Simulation summary

Compound & Symmetry & Functional & Result \\
\hline
Mo$_3$Se$_2$S$_4$ & P$\bar{6}$2m & r2SCAN+rVV10 & total magnetic moment per atom 0.00 μ_B/atom \\
Ag$_4$CuI$_4$Br & I4 & r2SCAN+rVV10 & density ρ 6.85 g/cm3; formation energy ΔE$_{cp}$ relative to the most competing phases 56 meV per atom; cohesive energy 2.64 eV/atom \\
RbAgTe & I4$_1$md & r2SCAN+rVV10 & total magnetic moment per atom 0.00 μ_B/atom \\
K$_3$P$_{11}$ & R32 & HSE06 with spin-orbit coupling & minimum direct gap minus fundamental gap from HSE06 with spin-orbit coupling 0.09 eV; decrease in the HSE06 bandgap on including SOC 0.00 eV \\